Calculated properties

Task: estimate the r2SCAN meta-GGA result for the (010) surface of Ga3Al2N2Sb3 (Cm) (3.8 Å film).
Answer: avg. NN distance r_NN 2.163 angstrom, slab thickness between the outermost nuclei 3.885 angstrom and shortest interatomic distance 1.847 angstrom

Task: estimate the DFT-LDA result for Cd3Zn2SeTe4 (I-4m2).
Answer: electron band mass 0.05 m_0

Q: What does rev-vdW-DF2 give for neutral germanium on the vanadium site (Ge_V) (13-fold site) in trigonal V6Ge2P (P31m, #157) (simulation box of 27 atoms)?
A: The DOS near E_F (about ±0.4 eV) is 0.850 states/eV per atom.

Task: estimate the HSE06 hybrid DFT result for the (101) surface of CaTi2Ir3 (P4/mmm) (8.7 Å film) (remark: doubtful: it includes the strain energy of another functional's geometry).
Answer: surface formation energy 2.30 J m⁻²

Q: What does HSE06 hybrid DFT give for a mercury dopant on a zinc site (Hg_Zn) in wurtzite-stannite Cu2ZnSnS4 (substituted fraction x = 1/4)?
A: The calculated largest spacing between adjacent energy levels near the Fermi level is 1.157 eV and the calculated occupied-unoccupied gap is 1.157 eV.

Task: estimate the r2SCAN meta-GGA result for rhombohedral TiSi5C6 (R3, #146).
Answer: a-axis length 5.440 angstrom and cell length c 15.14 angstrom

Task: estimate the HSE06 hybrid DFT result for monoclinic BaNb2O6 (C2/m, #12).
Answer: shortest interatomic distance 1.797 angstrom

Task: estimate the r2SCAN+SOC result for a neutral missing titanium atom (v_Ti) (site 1 of 2) in monoclinic HfNb2Ti3C6 (C2/m, #12) (36-atom supercell, elemental reference states) (remark: doubtful: it includes the strain energy of another functional's geometry).
Answer: defect formation energy 7.58 eV